| compound | case | theory | remark | reacting H-C distance at the transition state [Å] | reacting Ru-O distance at the transition state [Å] | reacting O-H distance at the transition state [Å] | reacting Ru-C distance at the transition state [Å] |
|---|---|---|---|---|---|---|---|
| methylated amorphous SiO₂ with 2.8 × 10¹⁴ Si-CH₃/cm² and 1.4 × 10¹⁴ OH/cm² (SiOCH model) | reaction O-H* + Ru(dmbd)(CO)3 → O-Ru(CO)3(dmbd·H)* (Ru(dmbd)(CO)3 = tricarbonyl(2,3-dimethylbutadiene)ruthenium) at a full inhibitor layer of acetic acid (bound by AcOH + OH* → C2H3O2* + H2O; 0.7 per nm²), 1.45 nm² cell | r2SCAN+rVV10 | an unconfirmed saddle; one patch of a glass that a learned potential made; the slab may have a lower form | 1.22 | 3.75 | 1.81 | 2.35 |